Calculated properties

gas-phase dissociation Al(NMe2)⁺ → Al⁺ + NMe2 | ωB97M-V//ωB97X-D3(BJ) (remark: not checked against measurements) | dissociation energy at 0 K: 1.75 eV
gas-phase dissociation Ru(cod)(CO)3⁺ → Ru(cod)(CO)2 + CO⁺, cod: 1,5-cyclooctadiene | ωB97M-V//ωB97X-D3(BJ) (remark: not checked against measurements) | dissociation energy at 0 K: 9.00 eV
gas-phase dissociation B(OEt)2⁺ → B(OEt)⁺ + OEt | ωB97M-V//ωB97X-D3(BJ) (remark: not checked against measurements; a structure keeps a stray imaginary mode) | dissociation energy at 0 K: 6.67 eV
gas-phase dissociation ZnEt(OH)⁻ → ZnEt⁻ + OH | ωB97M-V//ωB97X-D3(BJ) (remark: not checked against measurements; the ion is at best metastable) | dissociation energy at 0 K: 3.31 eV